We ran HSEsol on Hf₃N₄ in C2/m and found that its calculated band-gap energy is 1.82 eV. When Hf3N4 (cubic (c-Hf3N4), I-43d) is measured, the band gap is 1.8 eV.